DFT results

With rev-vdW-DF2, we obtain for the band of the Mo-O stretch of O bonded to Mo (one mode per cell) at the reacting site before the step O-MoOCl3* + H2S → O-MoOCl2(SH)* + HCl (earlier: MoOCl4 binds at O-H and loses Cl as HCl) on α-cristobalite SiO2(101) with 4.9 single silanols per nm² (1.6 nm² cell) (remark: not checked against measurements) an IR intensity per cell from the dynamic dipole normal to the surface of 9.5 km/mol.